Simulation summary

[HSE06] Pb4SnSe2Te3 in I4mm, (100) surface, 4.4 Å film: surface energy per unit area = 0.15 J m⁻²
[HSE06] MgSn4Te5 in C2/m, neutral Te vacancy (site 2 of 3), 30-atom cell, from the pure elements (remark: doubtful: it includes the strain energy of another functional's geometry): ΔE_f = 2.11 eV
[LDA] MnAl6Si2 (10-10) surface in No. 189, 11.8-Å-thick slab: electron work function = 3.84 eV
[PBEsol] SrRu2IrGa4 in No. 166, manganese dopant on an iridium site, 1-in-4 replacement (remark: doubtful): net μ_spin per cell = 3.615 μ_B
[HSE06] BaRhPt2Ga4 (10-10) surface in No. 166, 3.7-Å-thick slab: calculated bandgap energy = 0.00 eV
[PBEsol] Hf3FeRh2 in P4/mmm: unit-cell parameter a = 3.189 Å, lattice parameter c = 9.606 Å, density ρ = 13.55 g/cm3, mean NN distance = 2.742 Å, shortest nearest-neighbor distance = 2.713 Å
[HSE06] Zr2CoS4 in No. 8: calculated bandgap energy = 0.00 eV
[rev-vdW-DF2] Hf3Ge2 in P4/mbm, Na substituting for Hf (4-fold site), 1 in 18: average DOS within approximately ±0.4 eV of the Fermi level = 0.591 states/eV per atom
[r²SCAN] Cd2SnO4 in No. 55, ruthenium dopant on a tin site, 1-in-4 replacement: unit-cell parameter a = 5.567 Å, b-axis lattice constant = 9.898 Å, lattice parameter c = 3.189 Å, average distance from the impurity site to the 6 nearest atoms = 2.023 Å, atomic volume change ΔΩ/Ω_0 = -1.042 %
[MS-B86bl] Mg4In2AsPN8 in No. 6 (remark: doubtful): hole effective mass (harmonic mean over directions) = 1.534 m_e
[r²SCAN+D4] CdZn3S2Se2 in No. 160, neutral cadmium vacancy defect, 32-atom cell, μ_i = μ_i(pure element) (remark: doubtful): ΔE_f = 3.99 eV
[HSE06] LaYCu2Si2 (11-20) surface in No. 164, 6.2-Å-thick slab: calculated bandgap energy = 0.00 eV
[r²SCAN+D4] α-CuP2O4H4, neutral interstitial hydrogen, cell size N_atoms = 44: calculated widest gap in the density of states around E_F = 2.851 eV, calculated energy separation between the highest filled and lowest empty states = 0.000 eV
[HISS+SOC] Sr2VN3 (001) surface in No. 15, 18.3-Å-thick slab: calculated direct band gap = 3.165 eV
[HSE06+D3(BJ)] Sb2SnSe5 in No. 1, neutral selenium vacancy defect (site 2 of 5), 32-atom cell, μ_i = μ_i(pure element) (remark: doubtful: it includes the strain energy of another functional's geometry): ΔE_f = 1.24 eV
[MACE-MPA-0+D3(BJ) (machine-learned potential)] Mg2Cd3HgS6 in No. 8, neutral sulfur vacancy defect (next to 3 Cd and 1 Mg), 36-atom cell, μ_i = μ_i(pure element): ΔE_f = 2.82 eV